Calculated properties

Q: What does r2SCAN+rVV10 give for an isolated sheet of GeSSe (Pmm2, No. 25) (1 monolayer) (remark: doubtful)?
A: The ionization energy is 4.77 eV.

Task: estimate the HISS result for a Sn2OFBr(110) slab (Cmme, No. 67) (10.3 Å thick).
Answer: ionization energy 6.07 eV

Q: What does r²SCAN give for a CsClF2(001) slab (Pnnm, No. 58) (9.7 Å thick)?
A: The ionization energy is 6.80 eV.

Task: estimate the vdW-DF-cx result for an ordered Mg0.5Cd0.5Te(100) slab (Pmn2_1, No. 31) (11.4 Å thick).
Answer: ionization energy 5.67 eV

Task: estimate the GGA-PBEsol result for the (10-10) face of Sc2S3 (scandium(III) sulfide) (R-3c, No. 167) (7.4 Å thick).
Answer: ionization energy 6.32 eV

Task: estimate the r2SCAN+D3(BJ)-ATM result for the (010) surface of Sc2Se3 (P21/m) (7.6 Å film).
Answer: ionization energy 6.10 eV

Task: estimate the GGA-PBEsol result for an InAl2NAs2(010) slab (Cm, No. 8) (5.6 Å thick).
Answer: ionization energy 5.08 eV

Q: What does MS1 give for the (010) surface of Li5NBr2 (Immm) (14.9 Å film)?
A: The ionization energy is 3.08 eV.

Q: What does LDA give for the (100) surface of Ca2HfO4 (Pbam) (14.2 Å film)?
A: The ionization energy is 6.02 eV.

Task: estimate the GGA-PBEsol result for the (10-11) face of NaMnCl3 (sodium manganese trichloride) (R-3, No. 148) (16.2 Å thick).
Answer: ionization energy 5.23 eV

Q: What does HISS give for a Ga2BAs3(100) slab (I-4m2, No. 119) (3.8 Å thick)?
A: The ionization energy is 5.55 eV.

Q: What does HSE give for a (11-20) slab of ordered Hg0.5Zn0.5S (thickness t ≈ 8 Å (ordered-cell indices), Te substitution at the outermost S sites)?
A: The ionization energy is 5.99 eV.

Task: estimate the r²SCAN result for a (100) slab of barium strontium sulfide Ba2SrS3 (~11 Å thick ({110} of the parent cubic lattice)).
Answer: ionization energy 3.89 eV

Q: What does v2-sregTM give for the (010) surface of InGa3N2Sb2 (Cm) (9.5 Å film)?
A: The ionization energy is 4.78 eV.

Task: estimate the r2SCAN+rVV10+SOC result for an ordered PbS0.5Te0.5(11-20) slab (R3m, No. 160) (12.8 Å thick).
Answer: ionization energy 4.83 eV

Q: What does r²SCAN give for a RhAsS(110) slab (P2_13, No. 198) (8.1 Å thick)?
A: The ionization energy is 4.53 eV.